1. β-Si₃N₄(101̄0) covered with NH₂ (4.5 nm⁻²) and NH (4.5 nm⁻²), band of the Si-N stretch of NH2 bonded to Si (2 modes per cell) at the reacting site after the step N-H* + HfCl4 → N-HfCl3* + HCl, 1.3 nm² cell: r2SCAN+rVV10 (remark: such values missed their lab check in r2SCAN+rVV10; the product may have lower forms) harmonic vibrational frequency (intensity-weighted average) 804 1/cm, harmonic frequency ω of the deuterated analog (D for H) 773 1/cm
2. gallium phosphide GaP, silicon substituting for gallium next to cadmium substituting for gallium (SiGa–CdGa), charge 0, Cs symmetry, local vibrational mode: the highest of 3, mainly a stretch of P-Si: PBEsol at r2SCAN's lattice harmonic vibrational frequency (64-site supercell, single k-point) 464 1/cm
3. bare Mo(110), band of the umbrella of CH3 bonded to Si (one mode per cell) at the reacting site before the step Cl* + SiMe3* → SiMe3Cl (earlier: SiMe3Cl dissociates at its bond to Cl), 1.1 nm² cell: PBEsol (remark: such values missed their lab check in r2SCAN+rVV10) harmonic wavenumber 1179 1/cm
4. HfO2 (Pca21), Sc on Hf's site next to interstitial H, charge 0, C1 symmetry, local vibrational mode: the 3rd highest of 3, a bend or wag of H across its bond to O: r2SCAN (remark: may lie within the host's longitudinal optical band) harmonic wavenumber 799 1/cm